DFT results

According to PBE0-D3(BJ)//ωB97X-D3(BJ), the gas-phase dissociative ionization e⁻ + SiF3(OEt) → SiF3 + OEt⁺ (rearranged) + 2 e⁻ (remark: not checked against measurements) has an Eth (thermochemical, 0 K) of 11.48 eV.
At the r2SCAN-D4//ωB97X-D3(BJ) level, the gas-phase dissociative electron attachment e⁻ + SnClBr3 → SnClBr2⁻ + Br (remark: not checked against measurements) shows an Eth (thermochemical, 0 K) of -1.01 eV.
According to ωB97M-V//ωB97X-D3(BJ), the gas-phase dissociative ionization e⁻ + IrCp(py) → IrCp + pyridine⁺ + 2 e⁻ (py: pyridine) (remark: not checked against measurements) has an Eth (thermochemical, 0 K) of 12.65 eV.
According to PBE0-D3(BJ)//ωB97X-D3(BJ), the gas-phase dissociative electron attachment e⁻ + PHEt → PH⁻ + C2H5 (remark: not checked against measurements) has an Eth (thermochemical, 0 K) of 1.77 eV.
According to B2GP-PLYP-D3(BJ)//ωB97X-D3(BJ), the gas-phase dissociative ionization e⁻ + SnMe2(SiH3) → SnMe2 + SiH3⁺ + 2 e⁻ (remark: not checked against measurements) has an Eth (thermochemical, 0 K) of 9.64 eV.
At the B2GP-PLYP-D3(BJ)//ωB97X-D3(BJ) level, the dissociative attachment of a free electron to MoOBr2 (gas phase, products MoBr2⁻ and O) (remark: not checked against measurements) shows an Eth (thermochemical, 0 K) of 4.33 eV.
According to PBE0-D3(BJ)//ωB97X-D3(BJ), the gas-phase ion-pair formation e⁻ + MoCl3(PMe3)2 → MoCl2(PMe3)2⁺ + Cl⁻ + e⁻ (remark: not checked against measurements; a ground state's spin is unsure) has an Eth (thermochemical, 0 K) of 5.96 eV.
According to CCSD(T)//ωB97X-D3(BJ), the gas-phase ion-pair formation e⁻ + CF3C≡CF → CF3⁺ + C2F⁻ + e⁻ (parent molecule: tetrafluoropropyne) (remark: not checked against measurements) has an Eth (thermochemical, 0 K) of 11.19 eV.
At the CCSD(T)//ωB97X-D3(BJ) level, the gas-phase dissociative electron attachment e⁻ + GaH(NMe2) → Ga(NMe2) + H⁻ (remark: not checked against measurements) shows an Eth (thermochemical, 0 K) of 0.58 eV.
At the B2GP-PLYP-D3(BJ)//ωB97X-D3(BJ) level, the gas-phase dissociative electron attachment e⁻ + pyrazole → C3H3N2⁻ (SMILES C1=C[N]N=C1) + H (remark: not checked against measurements) shows an Eth (thermochemical, 0 K) of 1.68 eV.
According to r2SCAN-D4//ωB97X-D3(BJ), the gas-phase dissociative ionization e⁻ + Sn(NMe2)2 → Sn(NMe2)⁺ + NMe2 + 2 e⁻ (remark: not checked against measurements) has an Eth (thermochemical, 0 K) of 8.75 eV.
According to r2SCAN-D4//ωB97X-D3(BJ), the gas-phase dissociative electron attachment e⁻ + Ru(acac)2(CO) → Ru(acac)(CO)⁻ + acac (acac: acetylacetonato) (remark: not checked against measurements; a ground state's spin is unsure) has an Eth (thermochemical, 0 K) of 2.57 eV.
According to ωB97M-V//ωB97X-D3(BJ), the ionizing collision of an electron with a free MoCl2Br molecule producing MoCl2 + Br⁺ + 2e (remark: not checked against measurements) has an Eth (thermochemical, 0 K) of 14.94 eV.
According to CCSD(T)//ωB97X-D3(BJ), the gas-phase dissociative electron attachment e⁻ + AlH(tBu) → Al(tBu) + H⁻ (remark: not checked against measurements) has an Eth (thermochemical, 0 K) of 1.24 eV.
According to r2SCAN-D4//ωB97X-D3(BJ), the gas-phase dissociative electron attachment e⁻ + PhCF3 → C7H4F3 (SMILES FC(F)(F)c1[c]cccc1) + H⁻ (parent molecule: trifluoromethylbenzene) (remark: not checked against measurements) has an Eth (thermochemical, 0 K) of 3.94 eV.
At the PBE0-D3(BJ)//ωB97X-D3(BJ) level, the gas-phase dissociative ionization e⁻ + Ni(OH)(Me-amd) → Ni(Me-amd)⁺ + OH + 2 e⁻ (Me-amd: N,N'-dimethylacetamidinato) (remark: not checked against measurements) shows an Eth (thermochemical, 0 K) of 10.11 eV.